{"formula": "Mg2Zn4S3Te3", "sg": "Cm, no. 8", "xc": "vdW-DF-cx", "remark": "doubtful: it includes the strain energy of another functional's geometry", "ΔH_mix relative to Mg2STe (P3m1) and Zn2STe (P3m1) [meV/atom]": 8.532}